orthorhombic WTa (space group Cmmm, No. 65)
functional: PBEsol + SOC
electron-phonon resistivity at 300 K: 7 μΩ-cm

tetragonal Al₅CoMn₄ (space group P4/mmm, No. 123)
functional: PBEsol
electron-phonon resistivity at 300 K: 19 μΩ-cm

trigonal In₃Ni₂ (space group P3̄m1, No. 164)
functional: r2SCAN
electron-phonon resistivity at 300 K: 7 μΩ-cm

cubic Ga₄Ir₄Sr₃ (space group I4̄3m, No. 217)
functional: PBEsol + SOC
electron-phonon resistivity at 300 K: 120 μΩ-cm

tetragonal Ir₂La₃B₂N₃ (space group I4/mmm, No. 139)
functional: PBEsol + SOC
electron-phonon resistivity at 300 K: 46 μΩ-cm

hexagonal SnGaNb₄C₂ (space group P6̄m2, No. 187)
functional: r2SCAN
electron-phonon resistivity at 300 K: 27 μΩ-cm

monoclinic WN (space group Cm, No. 8)
functional: PBEsol + SOC
electron-phonon resistivity at 300 K: 28 μΩ-cm

tetragonal AgHf₂ (space group I4/mmm, No. 139)
functional: r2SCAN
electron-phonon resistivity at 300 K: 18 μΩ-cm